Simulation summary

Crystal  Space group  System  Functional  Remark  Result
orthorhombic ordered InAs0.75P0.25  Pmm2, No. 25  interstitial F atom (F_{i})  r²SCAN+rVV10  -  volume that one added F atom takes up 2.2 Å³; change of the cell's net moment with one F atom added 0.00 μB
cubic HfNb3C4  Pm-3m, No. 221  interstitial F atom (F_{i})  DFT-r2SCAN  with one C atom pushed out of its site  volume that one added F atom takes up 14.6 Å³
orthorhombic Sc4Bi3Te  Cmmm, No. 65  interstitial F atom (F_{i})  r²SCAN+rVV10  -  volume that one added F atom takes up 8.7 Å³; change of the cell's net moment with one F atom added 0.00 μB
monoclinic AlRuO4  P21/c, No. 14  interstitial F atom (F_{i})  DFT-r2SCAN  with one O atom pushed out of its site  volume that one added F atom takes up 9.1 Å³
MnP-type palladium monogermanide  Pnma, No. 62  interstitial F atom (F_{i})  DFT-r2SCAN  -  volume that one added F atom takes up 17.6 Å³; change of the cell's net moment with one F atom added 0.00 μB
InGaO2  R-3m  interstitial F  DFT-r2SCAN  with one O atom pushed out of its site  volume that one added F atom takes up 15.6 Å³
tetragonal MgHgZn2Se4  I-42m, No. 121  interstitial F atom (F_{i})  r²SCAN+rVV10  -  volume that one added F atom takes up 2.1 Å³; change of the cell's net moment with one F atom added 0.00 μB
eta-Ta2N3  Pnma, No. 62  interstitial F atom (F_{i})  DFT-r2SCAN  with one N atom pushed out of its site  volume that one added F atom takes up 15.9 Å³
trigonal manganese ferrocyanide  P-31m, No. 162  interstitial F atom (F_{i})  DFT-r2SCAN  -  volume that one added F atom takes up -5.5 Å³; change of the cell's net moment with one F atom added 1 μB
tetragonal Co14Ni  P42/mnm, No. 136  interstitial F atom (F_{i})  DFT-r2SCAN  -  volume that one added F atom takes up 13.5 Å³; change of the cell's net moment with one F atom added 0.78 μB
hexagonal Ta3SiC2  P63/mmc, No. 194  interstitial F atom (F_{i})  DFT-r2SCAN  -  volume that one added F atom takes up 10.2 Å³; change of the cell's net moment with one F atom added 0.00 μB
rocksalt chromium nitride  Fm-3m, No. 225  interstitial F atom (F_{i})  DFT-r2SCAN  -  volume that one added F atom takes up 14.1 Å³; change of the cell's net moment with one F atom added 1 μB